Calculated properties

Q: What does HSE give for an adatom of Co on free-standing monolayer 2H-WS2?
A: The favored charge state with the Fermi energy at the gap centre is 1 e, the highest thermodynamically stable charge state is 1 e and the lowest stable charge state is 0.00 e.

Task: estimate the HSE result for free-standing 2H-WSe<sub>2</sub> monolayer with P at the Se site.
Answer: favored charge state with the Fermi energy at the gap centre -1 e, highest thermodynamically stable charge state 0.00 e and lowest stable charge state -1 e

Task: estimate the dielectric-dependent range-separated hybrid r²SCAN result for the Mo interstitial defect inside an unsupported 2H-MoS<sub>2</sub> monolayer with 2% in-plane biaxial compressive strain.
Answer: favored charge state with the Fermi energy at the gap centre 0.00 e, highest thermodynamically stable charge state 1 e and lowest stable charge state -1 e